First-principles data

r2SCAN meta-GGA gives ZrTiNi2Ge4 (P4mm, no. 99) a lattice constant a of 3.748 Å and a lattice constant c of 8.730 Å.